Calculated properties

The band of the bend of SiH bonded to Ge and two Si (2 modes per cell) at the reacting site after the step GeH3* → GeH* + H2(g) (at two bonded surface atoms (Ge-GeH3 and Ge-H)) on otherwise H-covered Si(110) (1.3 nm² cell) was studied in rev-vdW-DF2 (remark: not checked against measurements; the product may have lower forms), where its out-of-plane IR intensity per cell equals 0.9 km/mol.